First-principles data

According to HISS, the (001) face of GaO3Sc [#15] (10.6 Å thick film) (remark: doubtful: it includes the strain energy of another functional's geometry) has a specific surface energy of 1.48 J m⁻².

At the mBEEF level, the (100) surface of Ni2CuAl [I4/mmm] (7.4 Å film) (remark: doubtful: it includes the strain energy of another functional's geometry) shows a specific surface energy of 2.15 J m⁻².

At the GGA-PBEsol level, the (010) surface of Ba2N2F [C2/c] (4.1 Å film) shows a specific surface energy of 0.63 J m⁻².

At the HSE level, the (10-10) face of AgAu2Zn [#166] (8.4 Å thick film) (remark: doubtful: it includes the strain energy of another functional's geometry) shows a specific surface energy of 0.83 J m⁻².

At the DFT-LDA level, the (001) face of CN2Ti3 [#63] (8.5 Å thick film) (remark: doubtful: it includes the strain energy of another functional's geometry) shows a specific surface energy of 1.86 J m⁻².

According to GGA-PBEsol, the (001) surface of K2Na2ThO4 [C2/m] (7.1 Å film) has a specific surface energy of 0.30 J m⁻².

At the HISS level, the (0001) surface of MgGa2 [P63/mmc] (10.2 Å film) (remark: doubtful: it includes the strain energy of another functional's geometry) shows a specific surface energy of 1.47 J m⁻².

According to GGA-PBEsol, the (11-20) face of Se2SnTa [#194] (8.5 Å thick film) has a specific surface energy of 0.97 J m⁻².

At the r²SCAN level, the (100) face of Ge2MnSc2 [#127] (9.8 Å thick film) (remark: not the ground state) shows a specific surface energy of 1.64 J m⁻².

According to MACE-MPA-0 (machine-learned potential), the (001) face of IrO6Sc2 [#136] (14.0 Å thick film) has a specific surface energy of 1.36 J m⁻².

At the HSE level, the (100) face of Ag2PtY [#139] (6.0 Å thick film) (remark: doubtful: it includes the strain energy of another functional's geometry) shows a specific surface energy of 1.43 J m⁻².

According to HSE, the (001) surface of Y4PdNi [C2/c] (5.1 Å film) (remark: doubtful: it includes the strain energy of another functional's geometry) has a specific surface energy of 0.92 J m⁻².

At the MS-PBEl level, the (100) face of Mg3S2Se [#71] (5.6 Å thick film) shows a specific surface energy of 0.97 J m⁻².

At the GGA-PBEsol level, the (100) face of AlAu [#129] (10.6 Å thick film) shows a specific surface energy of 1.20 J m⁻².

According to PET-OMat-S (machine-learned potential), the (001) face of Ag2BaGeS4 [#23] (15.9 Å thick film) has a specific surface energy of 0.23 J m⁻².

According to PET-OMAD-S (machine-learned potential), the (11-20) face of CuGa3Sc2 [#156] (6.3 Å thick film) has a specific surface energy of 1.46 J m⁻².

At the HSE03 level, the (010) face of R-niobium pentoxide [#12] (9.6 Å thick film) (remark: doubtful: it includes the strain energy of another functional's geometry) shows a specific surface energy of 0.81 J m⁻².

At the GGA-PBEsol level, the (100) face of N5Nb3Ti2 [#12] (10.2 Å thick film) shows a specific surface energy of 1.79 J m⁻².

At the PET-OMat-S (machine-learned potential) level, the (100) face of BaSr2Zn4 [#71] (11.0 Å thick film) shows a specific surface energy of 0.42 J m⁻².

At the r²SCAN level, the (100) face of BaPdRhSb2 [#129] (9.4 Å thick film) shows a specific surface energy of 0.75 J m⁻².

At the r²SCAN+SOC level, the (001) face of AgBaMg [#62] (17.9 Å thick film) (remark: doubtful: it includes the strain energy of another functional's geometry) shows a specific surface energy of 0.56 J m⁻².

According to GGA-PBEsol, the (110) face of Au3Nb2 [#139] (4.1 Å thick film) has a specific surface energy of 1.87 J m⁻².

At the r²SCAN+rVV10 level, the (001) face of Co2Fe8Si [#12] (11.9 Å thick film) shows a specific surface energy of 3.27 J m⁻².

At the DFT-LDA level, the (100) surface of Co2Cu5 [Immm] (3.7 Å film) (remark: doubtful: it includes the strain energy of another functional's geometry) shows a specific surface energy of 2.75 J m⁻².